Computed values

elpasolite FeNaK₂F₆ was studied in r²SCAN, where its mass density equals 3.16 g cm⁻³, its E_hull (compound itself excluded from the hull) equals -35 meV/atom and its cohesive energy Ec equals 4.23 eV per atom. tetragonal NiPaAsN (space group P4/nmm) was studied in r²SCAN, where its mass density equals 10.35 g cm⁻³, its cohesive energy Ec equals 6.00 eV per atom and its total density of states (TDOS) at EF equals 0.718 per eV per atom. Within r²SCAN, monoclinic ordered Rb₀.₄Na₀.₆N₃ (space group C2/m) is found to have a mass density of 2.21 g cm⁻³ and a cohesive energy Ec of 3.96 eV per atom. monoclinic Co₃Se₄O₁₀Cl₂ (space group C2/m) was studied in r²SCAN+U, where its mass density equals 4.21 g cm⁻³ and its E_hull (compound itself excluded from the hull) equals -8 meV/atom. orthorhombic Al₂MgH₈ (space group Cmmm) was studied in r²SCAN, where its mass density equals 1.38 g cm⁻³, its E_hull (compound itself excluded from the hull) equals 27 meV/atom and its cohesive energy Ec equals 2.60 eV per atom. Experiment gives Al2MgH8 (P-3m1) a density of 1.1 g/cm³. tetragonal CoKH₈ (space group I-4m2) was studied in r²SCAN, where its mass density equals 1.80 g cm⁻³, its E_hull (compound itself excluded from the hull) equals 81 meV/atom and its cohesive energy Ec equals 2.46 eV per atom. Within r²SCAN+rVV10, monoclinic ordered TiSe₀.₅S₁.₅ (space group Cm) is found to have a mass density of 3.74 g cm⁻³, an E_hull (compound itself excluded from the hull) of 2 meV/atom and a cohesive energy Ec of 5.09 eV per atom. Within r²SCAN+rVV10, orthorhombic Ga₅Cu₂Li₃Se₁₀ (space group C222) is found to have a mass density of 4.80 g cm⁻³, an E_hull (compound itself excluded from the hull) of 8 meV/atom and a cohesive energy Ec of 3.61 eV per atom.